Computed values

* UPdAs2 (space group P4/nmm, no. 129): HSE06 (remark: doubtful: it includes the strain energy of another functional's geometry) formation energy -1.00 eV/atom